{"formula": "WMoNbTaSe8", "sg": "Pm, #6", "xc": "BEEF-vdW", "remark": "doubtful: it includes the strain energy of another functional's geometry", "enthalpy of mixing ΔH_mix from the Pm end members Nb2MoWSe8 and Ta2MoWSe8 [meV/atom]": -0.973}